{"formula": "intermetallic TiAuIn", "sg": "F-43m, No. 216", "case": "+1% (001) biaxial strain", "xc": "r2SCAN", "strain energy E_s [meV/atom]": 1.779, "half-trace of the in-plane stress tensor (compression negative) [GPa]": 1.463}
{"formula": "BeCd3S2Se2", "sg": "R3m, No. 160", "case": "+1% biaxial strain in (10-10), no Poisson relaxation", "xc": "PBEsol", "strain energy E_s [meV/atom]": 2.068, "half-trace of the in-plane stress tensor (compression negative) [GPa]": 1.381}
{"formula": "AgCuSb", "sg": "F-43m", "case": "-1.5% biaxial strain in the (001) plane", "xc": "PET-OMAD-S (machine-learned potential)", "strain energy E_s [meV/atom]": 2.068, "half-trace of the in-plane stress tensor (compression negative) [GPa]": -1.180}
{"formula": "silver zinc lead sulfide Ag2ZnPbS4", "sg": "I-4, No. 82", "case": "-0.5% (001) biaxial strain", "xc": "r2SCAN+rVV10", "strain energy E_s [meV/atom]": 0.161, "half-trace of the in-plane stress tensor (compression negative) [GPa]": -0.222}
{"formula": "ordered YSc0.5In0.5N2", "sg": "Pmm2, No. 25", "case": "-2.4% strain applied along the [001] axis", "xc": "MACE-MPA-0+D3(BJ) (machine-learned potential)", "strain energy E_s [meV/atom]": 7.754, "tension-positive uniaxial stress [GPa]": -7.835}
{"formula": "silicon phosphide", "sg": "P-3m1, No. 164", "case": "-1% (0001) biaxial strain", "xc": "PET-OMat-S+D3(BJ) (machine-learned potential)", "strain energy E_s [meV/atom]": 2.294, "half-trace of the in-plane stress tensor (compression negative) [GPa]": -1.960}
{"formula": "GeTiO4", "sg": "Cc", "case": "-1% biaxial strain in the (100) plane", "xc": "r2SCAN+D3(BJ)-ATM+SOC", "strain energy E_s [meV/atom]": 0.142, "half-trace of the in-plane stress tensor (compression negative) [GPa]": -0.086}
{"formula": "ordered Cd0.6Hg0.4S", "sg": "R3m, No. 160", "case": "-1% strain applied along the [0001] axis", "xc": "MS0", "strain energy E_s [meV/atom]": 0.671, "tension-positive uniaxial stress [GPa]": -0.653}
{"formula": "cesium magnesium hydride Cs2MgH4", "sg": "I4/mmm, No. 139", "case": "+2.4% (100) biaxial strain", "xc": "PBEsol", "strain energy E_s [meV/atom]": 2.253, "half-trace of the in-plane stress tensor (compression negative) [GPa]": 0.754}
{"formula": "ordered AgGaSe0.5S0.5Te", "sg": "C2, No. 5", "case": "+0.5% (001) biaxial strain", "xc": "r2SCAN", "strain energy E_s [meV/atom]": 0.302, "half-trace of the in-plane stress tensor (compression negative) [GPa]": 0.369}
{"formula": "titanium gallium boride TiGaB", "sg": "P-6m2, No. 187", "case": "-0.5% (0001) biaxial strain", "xc": "MACE-MPA-0 (machine-learned potential)", "strain energy E_s [meV/atom]": 0.986, "half-trace of the in-plane stress tensor (compression negative) [GPa]": -2.597}
{"formula": "CuF3", "sg": "P6322", "case": "-2% biaxial strain in the (10-10) plane", "xc": "r2SCAN", "strain energy E_s [meV/atom]": 4.262, "half-trace of the in-plane stress tensor (compression negative) [GPa]": -3.223}
{"formula": "manganese rhodium boride Mn2RhB2", "sg": "Cmmm, No. 65", "case": "sheared by +4.5% between the [010] and [001] axes", "xc": "SevenNet-0 (machine-learned potential)", "strain energy E_s [meV/atom]": 1.943, "shear stress [GPa]": 1.465}
{"formula": "LaNiAl4Ge2", "sg": "R-3m", "case": "-1% biaxial strain in the (0001) plane", "xc": "MACE-MPA-0 (machine-learned potential)", "strain energy E_s [meV/atom]": 1.582, "half-trace of the in-plane stress tensor (compression negative) [GPa]": -1.296}
{"formula": "AlNbO4", "sg": "I-4m2", "case": "+2% biaxial strain in the (001) plane, other dimensions held", "xc": "PBEsol", "strain energy E_s [meV/atom]": 12.26, "half-trace of the in-plane stress tensor (compression negative) [GPa]": 8.618}
{"formula": "ordered In0.8Ga0.2As0.2Sb0.8", "sg": "Imm2, No. 44", "case": "-2.4% (001) biaxial strain", "xc": "PET-OMat-S (machine-learned potential)", "strain energy E_s [meV/atom]": 7.076, "half-trace of the in-plane stress tensor (compression negative) [GPa]": -1.422}
{"formula": "Ga4Al2P3As3", "sg": "P-4m2", "case": "+1.5% uniaxial strain along [100]", "xc": "r2SCAN", "strain energy E_s [meV/atom]": 1.956, "tension-positive uniaxial stress [GPa]": 1.925}
{"formula": "Cs2NaIrCl6", "sg": "Fm-3m", "case": "+1.6% uniaxial strain along [110], other dimensions held", "xc": "PET-OMAD-S (machine-learned potential)", "strain energy E_s [meV/atom]": 0.822, "tension-positive uniaxial stress [GPa]": 0.598}
{"formula": "Ga5AlP2As4", "sg": "R3, No. 146", "case": "+2.4% strain applied along the [1-100] axis", "xc": "GAM", "strain energy E_s [meV/atom]": 4.310, "tension-positive uniaxial stress [GPa]": 2.568}
{"formula": "palladium diselenide", "sg": "P2_1/c, No. 14", "case": "+2% biaxial strain in (001), no Poisson relaxation", "xc": "optB88-vdW", "strain energy E_s [meV/atom]": 5.793, "half-trace of the in-plane stress tensor (compression negative) [GPa]": 1.952}
{"formula": "barium magnesium zirconium selenide BaMgZrSe4", "sg": "P4/nbm, No. 125", "case": "+1.6% (001) biaxial strain", "xc": "PBEsol", "strain energy E_s [meV/atom]": 2.524, "half-trace of the in-plane stress tensor (compression negative) [GPa]": 0.794}
{"formula": "strontium metasilicate", "sg": "Pm-3m, No. 221", "case": "+1.5% strain applied along the [110] axis", "xc": "TM", "strain energy E_s [meV/atom]": 2.782, "tension-positive uniaxial stress [GPa]": 5.761}
{"formula": "hafnium zirconium titanium sulfide HfZrTiS6", "sg": "Cm, No. 8", "case": "+1.2% strain applied along the [010] axis", "xc": "PET-OMAD-S+D3(BJ) (machine-learned potential)", "strain energy E_s [meV/atom]": 1.115, "tension-positive uniaxial stress [GPa]": 1.535}
{"formula": "ordered Ba0.5Sr0.5AlGaO4", "sg": "P-3, No. 147", "case": "+1% biaxial strain in (0001), no Poisson relaxation", "xc": "PET-MAD-S 1.6 (machine-learned potential)", "strain energy E_s [meV/atom]": 2.420, "half-trace of the in-plane stress tensor (compression negative) [GPa]": 2.709}
{"formula": "zinc blende aluminum nitride", "case": "+2% (001) biaxial strain", "xc": "optB88-vdW", "strain energy E_s [meV/atom]": 6.766, "half-trace of the in-plane stress tensor (compression negative) [GPa]": 4.870}
{"formula": "γ-InSe", "sg": "R3m", "case": "+3% uniaxial strain along [1-100], other dimensions held", "xc": "PBEsol+D3", "strain energy E_s [meV/atom]": 5.691, "tension-positive uniaxial stress [GPa]": 1.992}
{"formula": "In7N2P4As", "sg": "R3m", "case": "-2.25% uniaxial strain along [11-20], other dimensions held", "xc": "PBEsol", "strain energy E_s [meV/atom]": 4.354, "tension-positive uniaxial stress [GPa]": -2.673}
{"formula": "orthorhombic SiS2", "sg": "Ibam", "case": "-3% uniaxial strain along [100]", "xc": "LDA", "remark": "doubtful: it relaxed to a cell whose proportions differ from the given one's by over 8%", "strain energy E_s [meV/atom]": 0.345, "tension-positive uniaxial stress [GPa]": -0.120}
{"formula": "Ga2AlBP4", "sg": "Amm2, No. 38", "case": "-1.5% strain applied along the [010] axis", "xc": "PBEsol", "strain energy E_s [meV/atom]": 2.115, "tension-positive uniaxial stress [GPa]": -2.537}
{"formula": "SnSi3", "sg": "R3m", "case": "+0.8% biaxial strain in the (0001) plane", "xc": "GFN1-xTB (tight binding)", "strain energy E_s [meV/atom]": 1.275, "half-trace of the in-plane stress tensor (compression negative) [GPa]": 1.059}
{"formula": "indium aluminum phosphide InAl2P3", "sg": "P3m1, No. 156", "case": "+1% biaxial strain in (0001), no Poisson relaxation", "xc": "PET-MAD-S 1.6 (machine-learned potential)", "strain energy E_s [meV/atom]": 2.402, "half-trace of the in-plane stress tensor (compression negative) [GPa]": 1.722}
{"formula": "intermetallic Cu3Sn", "sg": "P6_3/mmc, No. 194", "case": "sheared by +0.75% between the [1-100] and [11-20] axes", "xc": "AM05", "strain energy E_s [meV/atom]": 0.031, "shear stress [GPa]": 0.132}